Calculated properties

When the band of the Si-O stretch of OH bonded to Si (mixed with the motion of the slab's own bonds; one mode per cell) at the reacting site after the step O-HfCl3* + H2Se → O-HfCl2(SeH)* + HCl (earlier: HfCl4 binds at O-H and loses Cl as HCl) on hydroxylated α-cristobalite SiO2(101) (single silanols, 4.9 OH/nm²) (slab model with a cell area of 1.6 nm²) is calculated with r²SCAN+rVV10 (remark: not checked against measurements; the product may have lower forms), the infrared band strength per cell for out-of-plane polarisation is 51 km/mol.